Computed values

DFT-PBEsol predicts that Al₃Co₃Ni₂Ti₂ in P4mm (uniaxial strain ∥ [100]: +3%) has a net magnetic moment μ of 0.02 μ_B/atom. r2SCAN+rVV10 gives C₇H₄Br₂S in P2₁/m (remark: doubtful) an electron effective mass of 1.75 m_0. PET-OMat-S (machine-learned potential) predicts that ordered NbTiRuAl₀.₇₅Ga₀.₂₅ in P4̄3m has a minimum optical phonon frequency ω_min at the Γ point (imaginary modes negative) of 99.84 cm^-1. mBEEF gives MnPt₇ in Cmmm ((001) biaxial strain, ε = +1.5%) a calculated E_gap of 0.00 eV. SevenNet-l3i5 (machine-learned potential) gives KLiPRb in P2₁/m a formation energy per atom of -0.35 eV atom⁻¹. DFT-PBEsol predicts that anhydrous phase B (Mg₁₄O₂₄Si₅) ((001) biaxial strain, ε = +1%) has a minimum optical phonon frequency ω_min at the Γ point (imaginary modes negative) of 106.6 cm^-1. HISS predicts that Ca₂Ga₃GeN₄Sr₂ in Pm has an average DOS within approximately ±0.4 eV of the Fermi level of 0.131 states/eV per atom. N12 gives Au₅Co in Cmmm (remark: not the ground state) a formation energy per atom of 0.14 eV atom⁻¹. DFT (r2SCAN) gives Fe₃Ta₂V in R3̄m (remark: doubtful) a net magnetic moment μ of 0.92 μ_B/atom. hybrid DFT (HSE06) predicts that gallium(II) sulfide in Pnnm (starting from the P21/c structure) has a calculated direct band gap of 3.236 eV. As measured, GaS (P63/mmc) has a smallest direct gap of 2.8 eV (298 K, approximate one-photon absorption edge). r2SCAN+rVV10 gives Cd₂In₃TaZn in C2/m a V/N of 21.4 A^3/atom. DFT (r2SCAN) predicts that BaGeNa₂SSe₃ in Cm has a reciprocal of the direction-averaged inverse hole effective mass of 1.050 m_0. DFT (LDA) predicts that BaIrRhSn₂ in I4̄m2 ((100) biaxial strain, ε = +2.4%) has an average DOS within approximately ±0.2 eV of the Fermi level of 0.436 states/eV per atom. HSEsol gives C24H18N6 in P-1 (at 1.5 GPa) a calculated direct band gap of 0.519 eV. DFT (r2SCAN) predicts that ordered In₀.₆Ga₀.₄As in C2 ((100) biaxial strain, ε = +2.4%) has an E(ε) − E(0) of 9.191 meV atom⁻¹ and a mean in-plane normal stress in the tension-positive convention of 2.323 GPa. DFT-PBEsol predicts that Au₂NiPd₃ in P4/mmm (ferromagnetic (001) sheets with alternating magnetization) has a net magnetic moment μ of 0.00 μ_B/atom. DFT-PBEsol gives Rb4HfS4 in I-42m (at 4 GPa) a V/N of 32.1 A^3/atom. rMS-RPBEl gives GaPu in I4/mmm (uniaxial strain ∥ [110]: +2.25%) an average DOS within approximately ±0.2 eV of the Fermi level of 2.279 states/eV per atom, a spin polarization ratio near the Fermi energy of 78.25 % and a max. atomic spin moment m_s of 5.327 μ_B. rMS-RPBEl gives LaTa2Si2 in I4/mmm a formation energy per atom of -0.56 eV atom⁻¹. DFT (r2SCAN) gives CsKInBi in R3m an electron effective mass of 0.45 m_0. DFT (LDA) gives nickel oxide in Fm3̄m ((001) in-plane biaxial strain of +1.6%, no out-of-plane cell relaxation) (remark: not the ground state) a net magnetic moment μ of 0.00 μ_B/atom. DFT (LDA) gives F₂O₂Pd in P1̄ ((100) biaxial strain, ε = +1.6%) a reciprocal of the direction-averaged inverse hole effective mass of 2.993 m_0. DFT-PBEsol gives NbRh₂Ru₂W in Imm2 a V/N of 14.9 A^3/atom. DD-RSH-CAM predicts that C16H15 in P-1 (at 2 GPa) has a calculated E_gap of 2.35 eV.